DFT results

Compound, Symmetry, Case, Functional, Remark, Result, expt.
In₆Ga, C2/m, "cadmium on the indium site (next to 2 Ga and 10 In), substituted fraction x = 1/24", OFR2, -, density of states N(E) averaged over approximately E_F ± 0.4 eV 0.402 states/eV per atom, -
ZnSe, Pmmn, -, r2SCAN, -, formation energy from the elements -0.75 eV atom⁻¹, "ZnSe (F-43m): formation enthalpy = -163.2 kJ/mol, or -0.8457 eV/atom (298 K)"
Ti₃Nb₃Ir₂, Pmm2, "neutral iridium vacancy (site 1 of 2), 32-atom cell, chemical potentials of the pure elements", r2SCAN, -, E_form 5.40 eV, -
Fe₃Pt₂Ni, C2/m, -, PBEsol, -, bulk elastic modulus 225 GPa, -
B2 PdCu, Pm-3m, "Ir substituting for Pd, 1 in 16", BEEF-vdW, doubtful: it includes the strain energy of another functional's geometry, energy of substitution 1.21 eV, -
PdCu5, Cmmm, "(100) surface, 5.5 Å film", HSE06, -, density of states N(E) averaged over approximately E_F ± 0.2 eV 0.272 states/eV per atom, -
Mg₄Ti₂SiGeN₈, Pm, -, PET-OMat-S+D3(BJ) (machine-learned potential), -, formation energy from the elements -1.17 eV atom⁻¹, -
TiPt₂Ga, P6₃/mmc, "(101̄0) face, 7.3-Å-thick slab", PET-OMat-S (machine-learned potential), -, surface energy σ 1.86 J/m², -